{"formula": "amorphous SiO2 with 4.1 Si-CH3 per nm²", "case": "C atom (bonded to 3 H and N; one of 2 alike) of intact adsorbed 1,3-dimethylimidazol-2-ylidene, coverage 0.69 per nm²", "xc": "r2SCAN ΔSCF on r2SCAN+rVV10 geometries", "remark": "its lab check passed, but had no case like this; one small patch, and a learned potential made the glass", "C 1s XPS binding energy referred to the vacuum level of the surface before adsorption and calibrated to a single measured peak [eV]": 291.30}